crystal, system, theory, remark, isotropic hfcc a(³¹P) [MHz], ³¹P anisotropic hyperfine coupling constant b (A∥ = a + 2b) [MHz]
GaP, "V(Ga)–V(P), charge +2, spin 1, about Cs symmetry, nucleus: P with 3 Ga at 2.35 to 2.36 Å, 3.67 Å from the atom with the most spin, mean of 2 alike", DFT-HSE06, the isotropic part lacks core polarization, 252, 69.8